Simulation summary

| Compound | Symmetry | Theory | Energy of mixing from ZrTiO4 and HfTiO4 in the Pc structure [meV/atom] |
|---|---|---|---|
| HfZrTi2O8 | P1 | MACE-MPA-0 (machine-learned potential) | 0.713 |